First-principles data

bare Cu(111), reaction Ru(EtCp)2 → C14H17Ru* + H* (by C-H scission; Ru(EtCp)2 = bis(ethylcyclopentadienyl)ruthenium) at a full inhibitor layer of thiophene (bound by thiophene → C4H3S* + ½ H2; 4.7 per nm²), less one molecule per cell,, 1.48 nm² cell, gas at 10 Pa by transition-state theory on optB88-vdW//r²SCAN+rVV10 (remark: not checked against measurements; assumes that the H is carried off; with estimated vibrations) → log₁₀ of the net reaction rate per surface site (s⁻¹) at 150 °C, side reactions ignored -10.2, log₁₀ of the net reaction rate per surface site (s⁻¹) at 250 °C, side reactions ignored -8.4, log₁₀ of the net reaction rate per surface site (s⁻¹) at 350 °C, side reactions ignored -7.1
pristine TiN(100), reaction Mo(cht)(CO)3 → Mo(cht)(CO)2* + CO* (Mo(cht)(CO)3 = tricarbonyl(cycloheptatriene)molybdenum) at a full inhibitor layer of trimethoxy(propyl)silane (bound by Si(nPr)(OMe)3 → SiC5H13O2* + CH3O*; 1.7 per nm²), 1.78 nm² cell by rev-vdW-DF2//r²SCAN+rVV10 (remark: not checked against measurements; the top may be a constrained point on the way into the layer) → apparent barrier (transition state vs. separated reactants) 0.91 eV, reaction barrier from the adsorbed state 1.53 eV, ΔETS, inhibited minus uninhibited surface, each at its best site 1.50 eV
amorphous HfO2 with 6.7 OH/nm², reaction HfCl4 → HfCl3* + Cl* at a full inhibitor layer of butyl(dimethylamino)dimethylsilane (bound by SiMe2(nBu)(NMe2) + H* → SiC6H15* + C2H7N; 2.5 per nm²), less one molecule per cell,, 1.19 nm² cell by ωB97M-V//r²SCAN+rVV10 (remark: not checked against measurements; an unconfirmed saddle; one patch of a glass that a learned potential made) → apparent barrier (transition state vs. separated reactants) -0.39 eV, reaction barrier from the adsorbed state 1.41 eV, ΔETS, inhibited minus uninhibited surface, each at its best site 2.16 eV
amorphous Si3N4 with 4.3 NH2 and 4.3 NH per nm², reaction N-H* + MoO2Cl2 → N-MoO2Cl* + HCl at a full inhibitor layer of octylphosphonic acid (bound by OctPO3H2 + NH2* → PC8H18O3* + NH3; 4.3 per nm²), 1.16 nm² cell, gas at 10 Pa by transition-state theory on optB88-vdW//r²SCAN+rVV10 (remark: not checked against measurements; from a constrained structure, not a true saddle; its edge-sharing tetrahedra may be unusually reactive; one patch of a glass that a learned potential made; other bonds change too; the slab has a lower form; the true top may be higher; with estimated vibrations) → log₁₀ of the net reaction rate per surface site (s⁻¹) at 250 °C, side reactions ignored -15.4, log₁₀ of the net reaction rate per surface site (s⁻¹) at 400 °C, side reactions ignored -12.0, log₁₀ of the net reaction rate per surface site (s⁻¹) at 550 °C, side reactions ignored -9.8
bare Ru(0001), reaction Ru(acac)3 → Ru(acac)2* + acac* (Ru(acac)3 = tris(acetylacetonato)ruthenium) at a full inhibitor layer of acetic acid (bound by AcOH → C2H3O2* + ½ H2; 7.6 per nm²), 1.57 nm² cell, gas at 10 Pa by transition-state theory on optB88-vdW//r²SCAN+rVV10 (remark: not checked against measurements; a surface atom is drawn up, over an unknown barrier; from a constrained structure, not a true saddle; with estimated vibrations) → log10 of the forward rate constant from the adsorbed state (s⁻¹) at 250 °C -41.8
clean tungsten (110) surface, tris(methylcyclopentadienyl)yttrium adsorbed on a full inhibitor layer of aniline (bound by aniline → C6H6N* + ½ H2; 2.7 per nm²), less one molecule per cell,, 1.48 nm² cell, gas at 10 Pa by transition-state theory on r²SCAN+rVV10 (remark: not checked against measurements; with estimated vibrations) → log10 of the equilibrium fractional coverage of the molecular (non-dissociated) precursor state at 250 °C, ignoring its reactions 0.0
amorphous SiO2 with 4.1 OH/nm², tricarbonyl(trimethylenemethane)ruthenium adsorbed on a full inhibitor layer of (dimethylamino)dimethyl(octyl)silane (bound by SiMe2(nOct)(NMe2) + H* → SiC10H23* + C2H7N; 2.8 per nm²), 1.45 nm² cell by transition-state theory on rev-vdW-DF2//r²SCAN+rVV10 (remark: not checked against measurements; one patch of a glass that a learned potential made; the slab has a lower form; with estimated vibrations) → Arrhenius activation energy of molecular desorption at 250 °C 0.58 eV, log10 of the first-order rate constant for molecular desorption in s⁻¹ at 150 °C 10.6, log10 of the first-order rate constant for molecular desorption in s⁻¹ at 250 °C 12.0, log10 of the first-order rate constant for molecular desorption in s⁻¹ at 350 °C 12.9
amorphous MoO3 slab with a surface OH density of 4.1 per nm², modeling the native oxide on molybdenum, bis(ethylcyclopentadienyl)ruthenium adsorbed on a full inhibitor layer of pyridine (bound by pyridine → C5H4N* + H*; 2.0 per nm²), less one molecule per cell,, 1.46 nm² cell, gas at 10 Pa by transition-state theory on r²SCAN+rVV10 (remark: not checked against measurements; one patch of a glass that a learned potential made; with estimated vibrations) → log10 of the equilibrium fractional coverage of the molecular (non-dissociated) precursor state at 250 °C, ignoring its reactions -5.7
Mo(110), with half a layer of O in threefold hollows (2×1), reaction RuCp2 → Ru(C5H5)* + C5H5* (RuCp2 = bis(cyclopentadienyl)ruthenium), 1.12 nm² cell, gas at 10 Pa by transition-state theory on optB88-vdW//r²SCAN+rVV10 (remark: r2SCAN+rVV10 missed its lab check on sticking probabilities; a higher saddle may lie on the way; the product can fall back, so it assumes a further step that takes 1 s; with estimated vibrations) → log₁₀ of the net reaction rate per surface site (s⁻¹) at 150 °C, side reactions ignored -3.7, log₁₀ of the net reaction rate per surface site (s⁻¹) at 250 °C, side reactions ignored -3.2, log₁₀ of the net reaction rate per surface site (s⁻¹) at 350 °C, side reactions ignored -4.4, log₁₀ of the net reaction rate per surface site (s⁻¹) at 450 °C, side reactions ignored -5.6
Si(110), with one H on each top Si atom, reaction GeCl4 → GeCl3* + Cl* (opening one of the surface's Si-Si bonds), 1.25 nm² cell, gas at 10 Pa by transition-state theory on HSE06-D3(BJ)//r²SCAN+rVV10 (remark: r2SCAN+rVV10 missed its lab check on sticking probabilities; a lower path may exist; a structure isn't fully relaxed; with estimated vibrations) → log₁₀ of the net reaction rate per surface site (s⁻¹) at 150 °C, side reactions ignored -33.7, log₁₀ of the net reaction rate per surface site (s⁻¹) at 250 °C, side reactions ignored -27.2, log₁₀ of the net reaction rate per surface site (s⁻¹) at 350 °C, side reactions ignored -22.8, log₁₀ of the net reaction rate per surface site (s⁻¹) at 450 °C, side reactions ignored -19.6